| Formula | System | Method | Remark | Energetically favored charge state with the Fermi level at the top of the valence band of amorphous La2O3 [e] | Stable defect charge for the Fermi level at the bottom of the conduction band of amorphous La2O3 [e] |
|---|---|---|---|---|---|
| an O vacancy near the interface of amorphous La2O3 on amorphous SiO2 | 1.6 Å into the amorphous SiO2 from interface 1 | HISS | one site in one model; shallow levels aren't counted; the defect moves or rebonds away from this site | 2 | 0.00 |
| missing O atom near the interface of amorphous La2O3 with amorphous HfO2 | 1.2 Å into the amorphous La2O3 from interface 1, at a site bonded to 1 Hf + 3 La | TASK | one site in one model; shallow levels aren't counted; includes a wider rearrangement of the stack; a lower structure may be missing | 2 | -2 |